- 1T-TiTe2 (P-3m1): DFT (LDA) DOS near E_F (about ±0.2 eV) 0.490 states/eV per atom, average Fermi velocity 4.477 10⁵ m/s
- SnZrWSe6 (P3m1), at 2 GPa: PBE+rVV10L DOS near E_F (about ±0.2 eV) 0.237 states/eV per atom